ZrCuPdAl (space group No. 216) (on the lattice of ZrIrPdAl) was studied in HSE06 hybrid DFT, where its theoretical band-gap energy equals 0.00 eV.
Within GW (G0W0 from HSE06), TeSeO6 (space group No. 148) is found to have a theoretical band-gap energy of 3.27 eV.
Nb5Cr (space group No. 65) was studied in HSE12+SOC, where its theoretical band-gap energy equals 0.00 eV.
Within rMS-RPBEl, W2GaC (space group No. 160) (+1.2% biaxial strain in the (0001) plane) is found to have a theoretical band-gap energy of 0.00 eV.
Within PBE0, CsHSe3 (space group No. 4) is found to have a theoretical band-gap energy of 2.81 eV.
Within optB86b-vdW, TiSnS3Se (space group No. 8) is found to have a theoretical band-gap energy of 0.00 eV.
K4SiGeP4 (space group No. 23) (+2% uniaxial strain along [001]) was studied in HSE06 hybrid DFT, where its theoretical band-gap energy equals 1.86 eV.
Within HSE06 hybrid DFT, Hf3ZrRh2 (space group P4/mmm) (on the lattice of Hf3TaRh2) is found to have a theoretical band-gap energy of 0.00 eV.
Within LC-ωPBE, Hg3Se2Te (space group C222) is found to have a theoretical band-gap energy of 3.74 eV.
WNi4 (space group No. 166) (on the lattice of WPd4) was studied in r2SCAN meta-GGA, where its theoretical band-gap energy equals 0.00 eV.
YHfNO2 (space group No. 24) was studied in r2SCAN+D3(BJ), where its theoretical band-gap energy equals 2.92 eV.
Within DFT (PBEsol), CsHSe (space group P-1) is found to have a theoretical band-gap energy of 2.62 eV.
Within r2SCAN+D3(BJ), TiSe (space group Pm-3m) is found to have a theoretical band-gap energy of 0.00 eV.
Within HSE06+D3(BJ), CdNSe2S (space group P-1) is found to have a theoretical band-gap energy of 0.00 eV.
Within HISS, Sc2ZnGeN4 (space group No. 82) (+2.4% biaxial strain in the (110) plane, other dimensions held) is found to have a theoretical band-gap energy of 4.45 eV.
Within r2SCAN meta-GGA, Cs2AuCl (space group No. 63) is found to have a theoretical band-gap energy of 0.96 eV.